Task: estimate the HISS result for Rb2PdH2 [I4/mmm, #139].
Answer: computed Eg^dir 2.264 eV

Task: estimate the HSE06 hybrid DFT result for the (10-10) surface of Ga2AlAs3 [P31m] (6.0 Å film).
Answer: computed Eg^dir 1.968 eV